Simulation summary

Compound  Space group  Case  Theory  Photodiode electron mobility μn [cm² V⁻¹ s⁻¹]  Mobility μp of holes in the photodiode material [cm² V⁻¹ s⁻¹]
tetragonal HgGaAlGeAs₄  #82  wavelength: 940, thickness: 600, diameter: 5, bias: 1.2, gap: G0W0, bands: hse06  AMSET (on HSE06's bands)  4461.6  221.5